## amorphous-phase InGaZnO4, Ga atom (bonded to 4 O; 3.65 Å from the defect) at interstitial H (charge -1; as a hydroxyl; nearest metals Ga at 2.5 Å, Zn at 2.7 Å, In at 3.0 Å, In at 3.2 Å and Zn at 3.6 Å)
r2SCAN results
remark: not checked against measurements; a learned potential made the glass; metals trap two of the electrons, and in HSE06 such forms are almost never as stable as charge +1; includes a lasting rearrangement of the glass; without the cell's charged background, about 0.2 eV higher per unit of positive charge; with the core hole its sign may differ
Ga 1s XPS binding energy shift (initial-state approximation) referenced to the mean of all Ga sites in the defect-free film: -0.16 eV
Ga 1s binding energy shift in the initial-state approximation, relative to the same atom without the defect: -0.06 eV